Simulation summary

Q: What does DFT-r2SCAN give for SrPtSb (space group P-6m2)?
A: The volume per atom is 27.0 A^3/atom.

Q: What does r2SCAN+rVV10 give for trigonal ThSbSe2 (space group P-3m1)?
A: The volume per atom is 34.2 A^3/atom.